| Compound | Space group | Method | Remark | Result |
|---|---|---|---|---|
| NiCo6In | P4/mmm | LDA | without LO-TO splitting | highest Γ-point phonon frequency 285 cm⁻¹ |
| YKCl2Br2 | R3m | PBEsol | - | formation energy per atom -2.06 eV per atom |